First-principles data

crystal, space group, case, theory, result, lab value
orthorhombic Zr₂Ti₂IrCu, Pmm2, "(2,2) superlattice", TM, density of states within about 0.4 eV of the Fermi level 0.831 states/eV per atom, -
hexagonal AlB₂, P6/mmm, -, PET-OMAD-S (machine-learned potential), bulk modulus 185 GPa, bulk modulus 170 GPa
trigonal ScTiCuAl₃, P3m1, "(1,1) superlattice", MACE-MPA-0 (machine-learned potential), formation energy -0.36 eV per atom, -
tetragonal Co₆AlGa, P4/nmm, "(2,2) superlattice", r2SCAN meta-GGA, net magnetic moment 1.21 μB per atom, -
monoclinic Mg₂CoRhGa₃, Cm, "(1,1) superlattice", DFT (PBEsol), volume 15.8 Å³ per atom, -
rhombohedral Au₂NiRhO₄, R-3m, "(2,2) superlattice", r2SCAN meta-GGA, volume 12.1 Å³ per atom, -
tetragonal Sc₂AuCd, P4/mmm, -, r2SCAN meta-GGA, density 8.079 g/cm³; mean distance to the nearest neighbour 2.960 Å; lattice constant a 3.462 Å; lattice constant c 6.849 Å; mean distance from Cd to its 14 nearest neighbours 3.218 Å, -
AlB2-type TiB2, P6/mmm, -, DFT (PBEsol), density of states within about 0.4 eV of the Fermi level 0.139 states/eV per atom, -